Computed values

Formula & Case & Theory & Remark & Result \\
\hline
free-standing (001) slab of polar orthorhombic (Pca21) HfO₂ with 6 cation layers & 1 NH₃ added per 26 Å² cell on each of the two surfaces, polar c axis, (+) and (−) faces those of the as-cut slab & r2SCAN+rVV10 & not checked against measurements; the film left that phase as it relaxed, and what it became depends on the search & cation interlayer relaxation Δd_1,2 vs. bulk (counted from the P+ surface) -10.2 %; cation interlayer relaxation Δd_2,3 vs. bulk (counted from the P+ surface) 12.1 %; cation interlayer relaxation Δd_3,4 vs. bulk (counted from the P+ surface) -9.2 %; cation interlayer relaxation Δd_4,5 vs. bulk (counted from the P+ surface) 12.1 %; cation interlayer relaxation Δd_5,6 vs. bulk (counted from the P+ surface) -10.2 % \\
isolated slab of 7 cation layers cleaved from bulk α-Ga₂O₃ (corundum, R3̄c) along the (101̄0) plane & 5.0 x 5.0 x 13.4 Å reference cell for hkl, uncovered surfaces & r2SCAN+rVV10 & this method missed its lab check & interlayer relaxation between cation layers 1 and 2 relative to the bulk (numbered from the surface, averaged over both faces) -17.0 %; interlayer relaxation between cation layers 2 and 3 relative to the bulk (numbered from the surface, averaged over both faces) 11.4 %; interlayer relaxation between cation layers 3 and 4 relative to the bulk (numbered from the surface, averaged over both faces) -2.0 % \\
free-standing (010) slab of polar orthorhombic (Pca21) ZrO₂ with 6 cation layers & bulk P along [001], HCl surface density of 2 per 27 Å² on each of the two faces & r2SCAN+rVV10 & not checked against measurements & interlayer relaxation between cation layers 1 and 2 relative to the bulk (numbered from the surface, averaged over both faces) -2.0 %; interlayer relaxation between cation layers 2 and 3 relative to the bulk (numbered from the surface, averaged over both faces) 0.1 %; interlayer relaxation between cation layers 3 and 4 relative to the bulk (numbered from the surface, averaged over both faces) -0.5 % \\
free-standing rutile (P42/mnm) TiO₂(100) slab with 6 cation layers & bare surfaces & r2SCAN+rVV10 & this method missed its lab check & interlayer relaxation between cation layers 1 and 2 relative to the bulk (numbered from the surface, averaged over both faces) -2.3 %; interlayer relaxation between cation layers 2 and 3 relative to the bulk (numbered from the surface, averaged over both faces) 2.0 %; interlayer relaxation between cation layers 3 and 4 relative to the bulk (numbered from the surface, averaged over both faces) -1.1 % \\
vacuum-separated Hf₀.₅Zr₀.₅O₂ (101) slab containing 5 cation planes and constructed from the tetragonal structure (space group P42/nmc) & indexing basis (a, b, c) = (3.6, 3.6, 5.2) Å, interleaved Hf and Zr planes, 1×2 surface mesh, both faces bare & r2SCAN+rVV10 & this method missed its lab check & percentage change from bulk in the separation of cation layers 1 and 2 (labelled from the surface whose vacuum level is higher) -1.4 %; percentage change from bulk in the separation of cation layers 2 and 3 (labelled from the surface whose vacuum level is higher) -0.1 %; percentage change from bulk in the separation of cation layers 3 and 4 (labelled from the surface whose vacuum level is higher) 0.1 %; percentage change from bulk in the separation of cation layers 4 and 5 (labelled from the surface whose vacuum level is higher) -1.4 % \\
6-cation-layer free-standing (101̄0) slab of hexagonal wurtzite GaN (P63mc) & bare surfaces & r2SCAN+rVV10 & this method missed its lab check & interlayer relaxation between cation layers 1 and 2 relative to the bulk (numbered from the surface, averaged over both faces) -2.7 %; interlayer relaxation between cation layers 2 and 3 relative to the bulk (numbered from the surface, averaged over both faces) -0.5 %; interlayer relaxation between cation layers 3 and 4 relative to the bulk (numbered from the surface, averaged over both faces) -0.3 % \\
a free-standing (10-10) film of 12 cation layers cut from α (corundum, R-3c) Al2O3 & indexed on a 4.8 × 4.8 × 13.0 Å cell, with 3 NH3 taken up on each face per 62 Å² cell & r2SCAN+rVV10 & not checked against measurements & interlayer relaxation between cation layers 1 and 2 relative to the bulk (numbered from the surface, averaged over both faces) -0.4 %; interlayer relaxation between cation layers 2 and 3 relative to the bulk (numbered from the surface, averaged over both faces) 2.7 %; interlayer relaxation between cation layers 3 and 4 relative to the bulk (numbered from the surface, averaged over both faces) -0.8 %; interlayer relaxation between cation layers 4 and 5 relative to the bulk (numbered from the surface, averaged over both faces) 0.3 %; interlayer relaxation between cation layers 5 and 6 relative to the bulk (numbered from the surface, averaged over both faces) -0.2 %; interlayer relaxation between cation layers 6 and 7 relative to the bulk (numbered from the surface, averaged over both faces) 0.3 % \\
a free-standing (0001) film of 6 cation layers cut from wurtzite (P63mc) ZnO & 2×2 cell, with 2 × (F⁻ added on the positive face and H⁺ added on the negative face) per 36 Å² cell & r2SCAN+rVV10 & not checked against measurements & cation interlayer relaxation Δd_1,2 vs. bulk (counted from the P+ surface) 0.1 %; cation interlayer relaxation Δd_2,3 vs. bulk (counted from the P+ surface) 0.2 %; cation interlayer relaxation Δd_3,4 vs. bulk (counted from the P+ surface) 0.3 %; cation interlayer relaxation Δd_4,5 vs. bulk (counted from the P+ surface) 0.3 %; cation interlayer relaxation Δd_5,6 vs. bulk (counted from the P+ surface) 0.5 % \\
10-cation-layer free-standing (0001) slab of hexagonal wurtzite AlN (P63mc) & 2×2 lateral supercell (A = 33 Å²), F⁻ anions added on the positive polar face and H⁺ cations on the negative one, 3 per face & r2SCAN+rVV10 & not checked against measurements & cation interlayer relaxation Δd_1,2 vs. bulk (counted from the P+ surface) 0.4 %; cation interlayer relaxation Δd_2,3 vs. bulk (counted from the P+ surface) 0.5 %; cation interlayer relaxation Δd_3,4 vs. bulk (counted from the P+ surface) 0.4 %; cation interlayer relaxation Δd_4,5 vs. bulk (counted from the P+ surface) 0.4 %; cation interlayer relaxation Δd_5,6 vs. bulk (counted from the P+ surface) 0.3 %; cation interlayer relaxation Δd_6,7 vs. bulk (counted from the P+ surface) 0.3 % \\